First-principles data

formula, symmetry, system, method, remark, result
Mg5 Sb1, "Cmmm, #65", "(100) facet, thickness t = 8.9 Å", BEEF-vdW, doubtful: it includes the strain energy of another functional's geometry, surface energy σ 0.65 J/m²
fergusonite LaNbO₄, "C2/c, #15", "Hf incorporated on the Nb sublattice, sublattice concentration 1/4", DFT (LDA), "doubtful: the moment doesn't fit the electron count, so bands are partly filled on this k-mesh", total magnetization of the cell 0.848 Bohr magnetons; maximum atom-resolved spin moment 0.171 Bohr magnetons
Ga1 In1 O4 Zn1, "R3m, #160", "Ta incorporated on the Zn sublattice, sublattice concentration 1/4", WC, doubtful: it includes the strain energy of another functional's geometry, substitutional energy 0.13 eV
As1 Ba2 Ga1 Pt6, "R3̄m, #166", -, DFT-PBEsol, -, lowest zone-centre optic mode frequency (negative when imaginary) 40.76 cm⁻¹
Y2ScC, C2/c, -, PET-OMAD-S (machine-learned potential), -, shear modulus (VRH average) 33.49 GPa; E_Hill 84.09 GPa; highest Gamma-point phonon wavenumber of the calculated cell 477.2 cm⁻¹; ΔH_mix relative to Y₃C (Immm) and Sc₃C (Immm) 29.63 meV per atom; Voigt-Reuss-Hill Poisson ratio ν_VRH 0.255; polycrystalline P-wave velocity 4.857 km s⁻¹
Cu2InAlSe4, I-42m, "Cd substituting for In, 1 in 4", DFT-HSE06, -, calculated largest gap near EF 1.228 eV; calculated HOMO-LUMO energy gap ΔEHL 0.000 eV
AlB3N4, P-43m, "Ge substituting for B, 1 in 12", DFT-r2SCAN, -, a 3.877 Å; average of the 4 shortest interatomic distances from the doping site 1.851 Å; change in average atomic volume 4.303 %
Ge1 Ni1 Pd1, "P4/nmm, #129", "neutral Ge-on-Ni antisite, 24 atoms per supercell, pure elements as reference", r2SCAN+rVV10, -, E_f 3.11 eV
SiSe2, P-4m2, "sheet, 3 layers", rSCAN, -, ionization potential (IP) 5.11 eV
Nb2 Ta6 Ti1, "P3̄m1, #164", -, DFT-PBEsol, -, bulk elastic modulus 192 GPa
Cs2LiYI6, Fm-3m, "neutral Li vacancy, 40-atom cell", AM05, doubtful, total magnetization of the cell 0.350 Bohr magnetons; maximum atom-resolved spin moment 0.031 Bohr magnetons
Ir1 Pt3 Sc2, "R3̄m, #166", -, DFT-r2SCAN, -, density 13.99 g/cc; mean NN distance 2.774 Å; a 5.241 Å; lattice parameter c 12.99 Å; mean Pt–neighbor distance (6 nearest neighbors) 2.627 Å